Al₄PN₃ (Cm) by PBEsol => formation energy -1.01 eV atom⁻¹